Calculated properties

Compound; Case; Method; Remark; Charge-state transition level (+/2+) referenced to the VBM [eV]; Charge-state transition level (0/+) referenced to the VBM [eV]; Charge-state transition level (−/0) referenced to the VBM [eV]
interstitially incorporated Rh in amorphous Si₃N₄; ground-state site in each structural model, averaged over models; DD-PBE0 on r2SCAN geometries; "not checked against measurements; a learned potential made the glass; the guest binds to a flaw of the glass in some cells"; 0.99; 2.28; 2.47